{"compound": "GeScBiTe4", "space_group": "I-4m2, #119", "method": "PBEsol", "remark": "doubtful: the cell and its end members may not have kept one structure", "ΔE_mix vs. I-4m2 GeSc2Te4 and I-4m2 GeBi2Te4 [meV per atom]": 24.46}